DFT results

Q: What does MACE-MPA-0 (machine-learned potential) give for triclinic Au₂CdGeS₂Se₂ (space group P1)?
A: The bulk modulus is 19 GPa.

Q: What does PBEsol give for monoclinic Be₂MgTe₃ (space group Cc)?
A: The bulk modulus is 50 GPa.

Q: What does PBEsol give for CuBTe2 (space group I-42d)?
A: The bulk modulus is 79 GPa.

Q: What does PBEsol give for tetragonal ClCsLi₂Te (space group I4mm)?
A: The bulk modulus is 14 GPa.

Q: What does PBEsol give for monoclinic Hg₃MgS₂SeTe (space group Cm)?
A: The bulk modulus is 42 GPa.

Q: What does PET-MAD-S 1.6+D3(BJ) (machine-learned potential) give for trigonal Hg₅MgS₃Se₃ (space group P3m1)?
A: The bulk modulus is 53 GPa.

Q: What does r2SCAN give for monoclinic S₃Sc₂ (space group C2/c)?
A: The bulk modulus is 65 GPa.

Task: estimate the PBEsol result for tetragonal TlV₂ (space group I4/mmm).
Answer: bulk modulus 145 GPa